According to r2SCAN+rVV10, from the optical spectrum, NaSc4Se5 (space group R-3m) has a plasma frequency of the Drude term of 3.54 eV.

According to r2SCAN, from the optical spectrum, SnAg2Li2 (space group R-3m, No. 166) has a plasma frequency of the Drude term of 6.40 eV.

At the PBEsol, from the optical spectrum level, AgTeSe (space group P-3m1, No. 164) (wavelength: 633, thickness: 10) shows a plasma frequency of the Drude term of 5.56 eV.

According to r2SCAN, from the optical spectrum, Sc4Se4S (space group I4/m, No. 87) has a plasma frequency of the Drude term of 3.66 eV.

According to PBEsol, from the optical spectrum, Mg6AuGa2 (space group P-62m) (wavelength: 300, thickness: 10) has a plasma frequency of the Drude term of 5.29 eV.

At the r2SCAN, from the optical spectrum level, Ru2YSiC (space group Cmcm, No. 63) shows a plasma frequency of the Drude term of 3.46 eV.

At the r2SCAN+rVV10, from the optical spectrum level, BiZnNa (space group P4/nmm, No. 129) shows a plasma frequency of the Drude term of 1.67 eV.

At the r2SCAN, from the optical spectrum level, Pd3Po2 (space group R32, No. 155) shows a plasma frequency of the Drude term of 3.65 eV.

At the r2SCAN, from the optical spectrum level, Al8Cu3Pt (space group Pm-3m, No. 221) shows a plasma frequency of the Drude term of 7.24 eV.

According to r2SCAN, from the optical spectrum, L12 Cu3Al (space group Pm-3m) has a plasma frequency of the Drude term of 9.02 eV.

At the r2SCAN, from the optical spectrum level, Ba5Na21B24 (space group P4/mmm, No. 123) (wavelength: 800, thickness: 10) shows a plasma frequency of the Drude term of 3.65 eV.

At the r2SCAN+rVV10, from the optical spectrum level, ZrSb3 (space group Im-3m, No. 229) shows a plasma frequency of the Drude term of 6.47 eV.

According to r2SCAN, from the optical spectrum, Sn4Ca (space group Cmmm, No. 65) has a plasma frequency of the Drude term of 5.71 eV.

At the r2SCAN, from the optical spectrum level, TaCaN2 (space group P63/mmc, No. 194) shows a plasma frequency of the Drude term of 3.43 eV.

At the r2SCAN+rVV10, from the optical spectrum level, Bi2MgBa (space group I4/mmm, No. 139) shows a plasma frequency of the Drude term of 3.32 eV.

According to r2SCAN, from the optical spectrum, Ir2Mg (space group P63/mmc, No. 194) has a plasma frequency of the Drude term of 4.57 eV.

According to r2SCAN, from the optical spectrum, AlCu2Ba (space group R-3m, No. 166) has a plasma frequency of the Drude term of 5.18 eV.

According to r2SCAN+rVV10, from the optical spectrum, K2Cd3BH4 (space group P3) has a plasma frequency of the Drude term of 4.29 eV.

According to PBE, from the optical spectrum, strontium disilicide (SrSi2) (space group P6/mmm, No. 191) (wavelength: 800, thickness: 10) has a plasma frequency of the Drude term of 5.69 eV.

According to r2SCAN+rVV10, from the optical spectrum, Lu2HBr2 (space group R-3m, No. 166) has a plasma frequency of the Drude term of 1.81 eV.

At the r2SCAN+rVV10, from the optical spectrum level, NiAs-type scandium monotelluride shows a plasma frequency of the Drude term of 3.19 eV.

According to r2SCAN+rVV10, from the optical spectrum, copper monotelluride (CuTe) (space group F-43m, No. 216) has a plasma frequency of the Drude term of 6.00 eV.

According to r2SCAN, from the optical spectrum, ScN6 (space group P63/m, No. 176) has a plasma frequency of the Drude term of 1.56 eV.

According to r2SCAN, from the optical spectrum, MgTaN2 (space group I41/amd) has a plasma frequency of the Drude term of 5.56 eV.